Task: estimate the rev-vdW-DF2 result for the elementary step Mo((CH3)3CN)2(N(CH3)2)2(ads) → Mo((CH3)3CN)2(CH3NCH2)(N(CH3)2)(ads) + H(ads) on CH3-precovered Mo(321) (5.4 CH3 nm⁻²) (cell cross-section 1.67 nm^2) (remark: this method missed its lab check on clean surfaces' barriers; the barrier may be far too high, as the path may not begin at the reactant's lowest pose; the layer rearranges into a higher form than its reference, and a lower one may exist; the search may have missed a lower arrangement of the layer).
Answer: transition-state level on the energy profile, with the gas-phase reactant as zero -0.60 eV

Task: estimate the r2SCAN+rVV10 result for GaN(10-10) terminated by one NH2 per top Ga and one H per top N, loaded with 6.1 HF/nm² (0.99 nm^2 surface supercell).
Answer: mean Bader charge per added hydrogen atom bonded to 1 N 0.41 e and ⟨d(H–N)⟩ for added H bonded to 1 N 1.022 Å

Q: What does HISS give for Ga_Hf near the a-HfO2/a-In3GaZn2O8 interface (a-HfO2 side, 5.8 Å from interface 2, site with 6 O nearest neighbors) (remark: one site in one model; a metastable level in HSE06; the same calculation in HSE06 missed its lab check)?
A: The (0/-1) charge transition level above the a-In3GaZn2O8 VBM is 1.51 eV.

Q: What does LAK on r2SCAN geometries give for a Ga atom (bonded to 4 O at 1.79 to 2.00 Å) in amorphous oxide with a metal composition of In:Ga:Zn = 1:4:1 (quenched structure 3, no defects) (remark: such values missed their lab check; a learned potential made the glass)?
A: The ⁷¹Ga QCC (C_Q) is 28.2 MHz.

Q: What does collision-limit rate theory on PBE0-D3(BJ)//ωB97X-D3(BJ) give for the gas-phase protolysis Cu(acac)2 + (CH3)3CNH2 → Cu((CH3)3CNH)(acac) + Hacac (Hacac: acetylacetone (enol), acac: acetylacetonate) (remark: the same calculation in ωB97M-V missed its lab check on rates; no saddle was found, and the real rate may be far lower)?
A: The upper-bound log₁₀[k_∞(100 °C)/(cm³ molec⁻¹ s⁻¹)] is -20.5, the upper-bound log₁₀[k_∞(200 °C)/(cm³ molec⁻¹ s⁻¹)] is -17.9, the upper-bound log₁₀[k_∞(300 °C)/(cm³ molec⁻¹ s⁻¹)] is -16.2 and the upper-bound log₁₀[k_∞(400 °C)/(cm³ molec⁻¹ s⁻¹)] is -15.1.

Task: estimate the ωB97M-V//r2SCAN+rVV10 result for EtCOOH adsorbed on Si(111), with one H on each top Si atom (molecular adsorption, coverage 0.87 nm⁻²) (remark: not checked against measurements).
Answer: E_ads (negative for stable adsorption) -0.31 eV

Task: estimate the HSE06 on r2SCAN geometries result for an In atom (neighbours O at 2.09, 2.10, 2.11 and 2.25 Å; nearest metal Ga at 3.24 Å; 2.02 Å from the defect) with the most spin in its sphere at an O vacancy with one H 3.0 Å away (charge 0; as H on metal; the missing O was bonded to 2 In, 1 Ga and 1 Zn; the metals nearest to the vacant site are In at 1.9 Å, In at 2.0 Å, In at 2.6 Å, In at 2.9 Å and In at 3.4 Å) in amorphous In-Ga-Zn oxide (In:Ga:Zn = 2:3:1) (remark: a learned potential made the glass; the structure isn't a minimum in HSE06; this form is never the stable one in HSE06).
Answer: local s spin magnetization inside the PAW sphere 0.071 electrons, l = 1 projected spin population in the atom's PAW augmentation sphere 0.036 electrons and d spin density integrated over the atom's PAW sphere 0.015 electrons

Task: estimate the rev-vdW-DF2 result for the reaction Ru(acac)2(CO)2* → Ru(acac)(CO)2* + acac* on Ru(10-15) precovered with 4.1 CH3 per nm² (1.69 nm² cell, acac: acetylacetonate) (remark: this method missed its lab check on clean surfaces' barriers; the clean surface was searched harder than the layer; DFT didn't follow the whole path; the clean surface's value is doubtful).
Answer: E_TS(covered) − E_TS(clean), both relative to the gas phase 1.38 eV

Q: What does RPBE give for a single Bi atom adsorbed on W(211) (remark: the same calculation in r2SCAN+rVV10 missed its lab check on barriers)?
A: The surface migration energy by the hopping mechanism, easiest direction is 0.286 eV and the E_a for hopping along the second-fastest diffusion direction is 1.112 eV.

Q: What does DD-PBE0 on HSE06 geometries give for the Va_O-Li_Ga associate in beta-gallium sesquioxide in C2/m, monoclinic (charge +2, spin 1, on the Ga site with 4 O at a mean 1.84 Å and the O site with 3 Ga at a mean 1.91 Å, about Cs symmetry, nucleus: Ga with 6 O at 1.92 to 2.06 Å, 2.02 Å from the atom with the most spin, mean of 2 alike) (remark: the sign means little, as η is near 1)?
A: The e²qQ/h for ⁶⁹Ga is 11.3 MHz.

Task: estimate the DD-RSH-CAM result for W_Al in rhombohedral aluminium trifluoride (remark: spin-orbit coupling matters here, and is left out; less sure for a partly filled d or f shell; a charge may not be stable; the host's gap may be too wide).
Answer: ε(2-/3-) − E_v 15.09 eV, E_c − ε(2-/3-) 0.43 eV, ε(3-/4-) − E_v 15.11 eV and E_c − ε(3-/4-) 0.42 eV

Task: estimate the rev-vdW-DF2 result for the band of the antisymmetric Hf-O stretch of O bonded to two Al and Hf (mixed with the Al-O stretch of O bonded to two Al and Hf; one mode per cell) at the reacting site after the step O-H* + O-Hf(OH)3* → (O)2Hf(OH)2* + H2O (earlier: HfCl4 binds at O-H and loses Cl as HCl, then H2O replaces the grafted group's Cl with OH, releasing HCl (three times)) on hydroxylated α-Al2O3(0001), with 15.3 bridging OH per nm² (1.4 nm² cell) (remark: such values missed their lab check in r2SCAN+rVV10; the product may have lower forms; less sure, as it couples to atoms that were held).
Answer: wave number (harmonic) 726 cm^-1

Task: estimate the PBEsol ΔSCF on r2SCAN geometries result for Mg on Al's site next to interstitial H in rhombohedral LaAlO3 in R-3c (charge -2, atom: O with 1 Al at 1.83 Å, 1 Mg at 2.06 Å and 4 La at 2.30 to 3.13 Å, 2.0 Å from the defect) (remark: such values missed their lab check).
Answer: O 1s core-level shift relative to the perfect crystal -0.95 eV

Q: What does r²SCAN give for polar orthorhombic (Pca21) Hf0.5Zr0.5O2 with Gd on 6.25% of the cation sites, Ti on 3.12% of the cation sites and compensating vacancies on 1.56% of the O sites (stress-free, one quasi-random Zr15Hf14Gd2TiO63 cell, single domain, axis 1 the long one and 3 along the polarization as counted from fluorite) (remark: not checked against measurements)?
A: The elastic constant C11 is 323 GPa, the elastic constant C22 is 380 GPa, the elastic constant C33 is 382 GPa, the elastic constant C23 is 125 GPa, the elastic constant C13 is 100 GPa and the elastic constant C12 is 127 GPa.

Task: estimate the r2SCAN with HSE06 band edges result for Co_i in tetragonal zirconium(IV) silicate (ZrSiO4) in I41/amd, tetragonal (under the most favourable growth conditions for the dopant, Δμ_Co = 0 eV relative to the elemental phase) (remark: a lower state may be missing; not converged with the cell's size; an unsure finite-size correction; not checked against measurements).
Answer: defect formation energy at the valence band maximum (q = +4) -5.03 eV

Q: What does harmonic transition-state theory on r2SCAN+rVV10//rev-vdW-DF2 give for the reaction CH4* → CH3* + H* on Si-terminated C54-TiSi2(111) precovered with 10.3 CH3 per nm² (cell cross-section 1.36 nm^2) (remark: the same calculation in rev-vdW-DF2 missed its lab check on clean surfaces' barriers; the layer has a lower arrangement that the search missed; the barrier may be too high, as the path starts above the reactants' lowest state; the surface itself rearranges; counts from the reactant's rearranged layer; the top may be too high, as its layer is in a higher form than the reactant's; may include a further rebuilding of the surface)?
A: The base-10 logarithm of the reaction probability per incident gas molecule at 300 °C, if not blocked by the layer is -30.5.

Task: estimate the ωB97X-D3(BJ) result for the gas-phase protolysis SnCl4 + CH3C(O)OH → Sn(CH3C(O)O)Cl3 + HCl.
Answer: ΔS of reaction at 1 bar and 298 K -13.4 J/(mol K) and ΔZPVE from reactants to products -11.9 kJ/mol

Q: What does r²SCAN give for Ce_In in monoclinic ordered In0.125Al0.875N in Cm, monoclinic (ordered phase of the alloy) (remark: this charge state isn't settled)?
A: The shortest Ce–N bond length, q = +2 is 2.13 Å and the off-center displacement of Ce (charge state +2) is 0.19 Å.

Q: What does r2SCAN+rVV10 give for a free-standing (111) slab of polar orthorhombic (Pca21) ZrO2 with 6 cation layers (polar axis c, OH⁻ and H⁺ added on the positive and negative faces (1 × each), co-doped 2 Gd for Zr and 1 O vacancy per 46 Å² cell, dopants in the negative face's top cation layer) (remark: not checked against measurements; includes a lasting rearrangement of the host)?
A: The E_sol vs. Gd2O3 (bixbyite, consumed) and ZrO2 (monoclinic, released) is -0.497 eV per Gd.

Q: What does r²SCAN give for interstitial Ni in amorphous Nb2O5 (q = +2, average of the lowest-energy sites of the cells) (remark: a learned potential made the glass)?
A: The Bader partial charge of nickel is 1.33 e and the total magnetic moment is 2 μB.

Q: What does r2SCAN molecular dynamics give for the recoil ejection of O from the surface of restructured clean monoclinic HfO2(001) slab (outward normal impulse on the oxygen atom, bound to the surface via 3 hafnium neighbors and recessed 1.59 Å from the highest atom, recoil energy 12.32 eV, one trajectory in a 1.06 nm² cell at 0 K)?
A: The site-projected magnetic moment of the O (atomic spheres) at 4.47 fs is 0.00 μB, the site-projected magnetic moment of the O (atomic spheres) at 9.2 fs is 0.00 μB, the site-projected magnetic moment of the O (atomic spheres) at 13.49 fs is 0.00 μB, the site-projected magnetic moment of the O (atomic spheres) at 19.48 fs is 0.67 μB, the site-projected magnetic moment of the O (atomic spheres) at 26.45 fs is 0.92 μB and the site-projected magnetic moment of the O (atomic spheres) at 33.08 fs is 1.01 μB.

Q: What does optB86b-vdW on r2SCAN geometries give for vacancy-mediated Pd diffusion in orthorhombic titanium monosilicide (TiSi) in Pnma, orthorhombic (on the Ti site, paired with a V_Ti, axes b < c < a) (remark: not checked against measurements; activation energies built on it missed their lab check)?
A: The migration barrier E_m (∥ [010]) is 3.17 eV, the upper bound on the 3D migration barrier is 3.62 eV and the highest transition-state energy among the impurity hops, referenced to the ground-state impurity–vacancy complex is 1.33 eV.

Q: What does r2SCAN+rVV10 give for the reaction O-WF5* + AlMe3 → O-WMeF4* + AlMe2F (ligand swap with a co-reactant; following O-H* + WF6 → O-WF5* + HF; the grafted W is bonded to one O of the surface) on hydroxylated (101) surface of α-cristobalite SiO2, 4.9 OH nm⁻², all single silanols (periodic surface cell, 1.63 nm²) (remark: not checked against measurements)?
A: The adsorption energy before reaction (negative if bound) is -1.10 eV, the energy of reaction between isolated reactants and isolated products is -0.36 eV, the E_rxn with the gaseous product still adsorbed, relative to the separated reactants is -0.70 eV and the energy needed to release the adsorbed product into the gas phase is 0.34 eV.

Q: What does rev-vdW-DF2 give for cyclo[CH2CH2CH2CH2CH2CH]_ads → cyclo[CH2CH2CH2CH2CHCH]_ads + H_ads at the platinum (111) surface?
A: The C-H separation at the saddle point for the dissociating bond is 1.61 Å, the magnitude of the TS imaginary frequency with the slab atoms held fixed is 751 cm^-1, the net Bader charge on the adsorbate in the activated complex is 0.25 e and the E_ZPE(TS) − E_ZPE(IS) is -0.07 eV.

Task: estimate the PBE0-D3(BJ)//ωB97X-D3(BJ) result for the gas-phase dissociative ionization e⁻ + SeMePh → SeMe⁺ + Ph + 2 e⁻ (remark: not checked against measurements).
Answer: thermodynamic threshold (T = 0 K) 11.92 eV

Q: What does RPBE//rev-vdW-DF2 give for dissociation of adsorbed AlH3Cl into AlH2Cl* and H* on Al-terminated ZrAl3(110) (D0₂₃ structure) (remark: this method puts whole depositions too far uphill)?
A: The reaction energy at infinite separation of the adsorbed species is -0.39 eV.

Q: What does r2SCAN-D4/SMD//B3LYP-D4 with no outer waters give for the aqueous equilibrium [Ca(H2O)9]²⁺ + C10H12N2O8⁴⁻ ⇌ [Ca(C10H12N2O8)(H2O)2]²⁻ + 7 H2O (ligand, in any protonation state: ethylenediaminetetraacetate) (remark: the same calculation in ωB97M-V/SMD missed its lab check; the method's mean absolute error on like measurements is 10.1 log units)?
A: The binding constant expressed as log10 K at 25 °C is 34.6.

Task: estimate the HSE06 result for Ru_Ti in rutile titanium(IV) oxide in P42/mnm, tetragonal (charge +1, spin 3/2, about D2h symmetry, nucleus: O with 3 Ti at 1.95 to 1.97 Å, 3.55 Å from the atom with the most spin, mean of 4 alike).
Answer: ¹⁷O A_iso -0.30 MHz, uniaxial hyperfine constant b of the oxygen-17 nucleus (A∥ = a + 2b) 0.24 MHz, ¹⁷O quadrupolar coupling constant C_Q 1.73 MHz, asymmetry of the EFG tensor 0.82, net spin within the atom's Voronoi cell 0.005 electrons and local p-channel spin population (PAW-sphere projection) 0.004 electrons

Task: estimate the HSE06 result for Rh_Si in 3C-carborundum (3C polytype, charge 0, spin 1/2, about C3v symmetry, nucleus: C with 4 Si at 1.89 Å, 5.68 Å from the atom with the most spin).
Answer: carbon-13 contact hyperfine coupling 4.74 MHz, anisotropic ¹³C HFC A_aniso (A∥ = A_iso + 2A_aniso) 0.09 MHz, net spin within the atom's Voronoi cell 0.001 electrons and integrated s spin density inside the atomic PAW sphere 0.001 electrons

Q: What does HSE06 give for an O vacancy with 2 N in place of 2 O beside it near the interface of SiO2 on the polar faces of GaN (GaN(0001)/a-SiO2, Ga face, interface 1, distance 0.7 Å into a-SiO2) (remark: one site in one model; involves a charge at which two N have bonded as N2 or its anion; includes a wider rearrangement of the stack; its depth differs with its charge; this method missed its lab check)?
A: The (+4/+3) charge transition level above the VBM of GaN is 0.23 eV.

Task: estimate the LAK on r2SCAN geometries result for a Zn atom (with a share of the trapped electrons; neighbours O at 2.01, 2.10 and 2.11 Å; nearest metal Ga at 2.40 Å; 1.58 Å from the defect) at an O vacancy with one H 2.5 Å away (charge -1; as H on metal; the missing O was bonded to 2 Ga and 2 Zn; the metals nearest to the vacant site are Zn at 1.6 Å, Ga at 2.1 Å, Ga at 2.2 Å, Zn at 2.4 Å and Ga at 3.6 Å) in amorphous Ga-Zn mixed oxide with a molar Ga-to-Zn ratio of 2:1 (remark: such values missed their lab check; a learned potential made the glass; metals trap two of the electrons).
Answer: ⁶⁷Zn C_Q 24.5 MHz and asymmetry η_Q of the quadrupole coupling tensor 0.48

Q: What does DD-PBE0 on HSE06 geometries give for the Va_O-Zr_Y associate in cubic yttrium sesquioxide (charge 0, spin 1/2, on the Y site with 6 O at a mean 2.28 Å, about C1 symmetry, nucleus: Y with 5 O at 2.23 to 2.32 Å, 4.3 Å from the atom with the most spin) (remark: the isotropic part lacks core polarization)?
A: The ⁸⁹Y isotropic hyperfine coupling constant is -35.2 MHz and the axial component b of the ⁸⁹Y hyperfine tensor (where A∥ = a + 2b) is -3.82 MHz.